{"formula": "monoclinic HfO2", "sg": "P2_1/c", "case": "Mg incorporated on the Hf sublattice adjacent to N incorporated on the O sublattice (MgHf–NO), charge +2, spin 1/2, on the O site with 3 Hf at a mean 2.08 Å, about C1 symmetry, nucleus: Hf with 7 O at 2.07 to 2.26 Å, 3.31 Å from the atom with the most spin", "xc": "hybrid DFT (HSE06)", "remark": "the isotropic part lacks core polarization", "¹⁷⁷Hf A-tensor eigenvalue of smallest magnitude [MHz]": 18.8, "intermediate-magnitude principal value of the ¹⁷⁷Hf hyperfine tensor [MHz]": 19.1, "¹⁷⁷Hf HFC principal value A_ii (greatest in magnitude) [MHz]": 26.3}
{"formula": "HfSiO4", "sg": "I4_1/amd", "case": "O monovacancy adjacent to a Si monovacancy (VO–VSi), charge -1, spin 1/2, about C1 symmetry, nucleus: Hf with 8 O at 2.05 to 2.27 Å, 2.05 Å from the atom with the most spin", "xc": "hybrid DFT (HSE06)", "remark": "this charge is never the stable one; the isotropic part lacks core polarization", "¹⁷⁷Hf A-tensor eigenvalue of smallest magnitude [MHz]": -3.58, "intermediate-magnitude principal value of the ¹⁷⁷Hf hyperfine tensor [MHz]": -11.5, "¹⁷⁷Hf HFC principal value A_ii (greatest in magnitude) [MHz]": -11.8}
{"formula": "ZrHfO4", "sg": "Pc", "case": "Al incorporated on the Hf sublattice (AlHf), polar orthorhombic phase, Hf and Zr in alternate (001) planes, charge +1, spin 1, about C1 symmetry, nucleus: Hf with 7 O at 2.02 to 2.23 Å, 3.73 Å from the atom with the most spin", "xc": "hybrid DFT (HSE06)", "remark": "a lower, rearranged state exists; the isotropic part lacks core polarization", "¹⁷⁷Hf A-tensor eigenvalue of smallest magnitude [MHz]": -12.3, "intermediate-magnitude principal value of the ¹⁷⁷Hf hyperfine tensor [MHz]": -12.8, "¹⁷⁷Hf HFC principal value A_ii (greatest in magnitude) [MHz]": -13.5}